Calculated properties

| Crystal | Method | Remark | Shortest Zr-Zr distance [Å] |
|---|---|---|---|
| [1-210]-tilt symmetric grain boundary on (20-25) in hcp-Zr | DFT-r2SCAN | may depend on the cell's size | 2.90 |